a hydrogen-like model (on r²SCAN's band mass) predicts that F on O's site in MgZnO2 (Fd-3m) (remark: a hydrogen-like estimate) has a dopant donor level below the conduction-band bottom, by HSE06 of 0.02 eV and a defect's deepest level by HSE06, from the nearer band edge of 0.02 eV. the study of a defect in HSE06 (with r²SCAN's lattice and size correction) gives S on the P site in hexagonal In₂BP₃O₁₂ (P6₃/m) a dopant donor level below the conduction-band bottom, by HSE06 of 2.71 eV, a defect's acceptor level by HSE06, above the valence-band top of 3.44 eV and a defect's deepest level by HSE06, from the nearer band edge of 2.71 eV. a hydrogen-like model (on r²SCAN+rVV10's band mass) gives F on the O site in rhombohedral SrCaO₂ (R3̄m) (remark: a hydrogen-like estimate) a dopant donor level below the conduction-band bottom, by HSE06 of 0.03 eV and a defect's deepest level by HSE06, from the nearer band edge of 0.03 eV. the study of a defect in HSE06 (with r²SCAN's lattice and size correction) predicts that F on the O site in tetragonal Li₂Be₂O₃ (P4₃2₁2) has a dopant donor level below the conduction-band bottom, by HSE06 of 1.27 eV, a defect's acceptor level by HSE06, above the valence-band top of 6.48 eV and a defect's deepest level by HSE06, from the nearer band edge of 1.27 eV. a hydrogen-like model (on r²SCAN's band mass) predicts that Si on the Al site in tetragonal BeAl₂GeN₄ (I4̄) (remark: a hydrogen-like estimate) has a dopant donor level below the conduction-band bottom, by HSE06 of 0.07 eV and a defect's deepest level by HSE06, from the nearer band edge of 0.07 eV. the study of a defect in HSE06 (on r²SCAN's structures) predicts that F on the O site in monoclinic Cs₃AlO₃ (C2/m) has a dopant donor level below the conduction-band bottom, by HSE06 of 0.24 eV, a defect's acceptor level by HSE06, above the valence-band top of 3.95 eV and a defect's deepest level by HSE06, from the nearer band edge of 0.24 eV. the study of a defect in HSE06 (on r²SCAN's structures) predicts that F on the O site in monoclinic Y₇Bi₃O₁₀Cl₁₀ (Pm) has a dopant donor level below the conduction-band bottom, by HSE06 of 0.39 eV and a defect's deepest level by HSE06, from the nearer band edge of 0.39 eV. the study of a defect in HSE06 (with r²SCAN's lattice and size correction) predicts that F on the O site in trigonal LaSbSiO₆ (P312) has a dopant donor level below the conduction-band bottom, by HSE06 of 1.63 eV, a defect's acceptor level by HSE06, above the valence-band top of 4.26 eV and a defect's deepest level by HSE06, from the nearer band edge of 1.63 eV.